First-principles data

[r2SCAN+rVV10] α-cristobalite SiO2(101) with 4.9 Q³ silanols/nm², N atom (in C4H12N2Si; bonded to 2 C and Si) of the adsorbed product of the step O-SiH(NMe2)2* + H → O-Si(NMe2)2* + H2 (earlier: SiH(NMe2)3 binds at O-H and loses NMe2 as HNMe2), surface coverage 0.61 nm⁻² (remark: the product may have lower forms): length of the N–C bond = 1.45 angstrom, length of the N–Si bond = 1.71 angstrom, vertical offset Δz from the highest non-H atom of the pre-adsorption surface = 2.1 angstrom